TeSe2 (R-3m, No. 166), two-dimensional (2D) nanosheet, 1 layer by HSE06+D3 → computed direct band gap 1.525 eV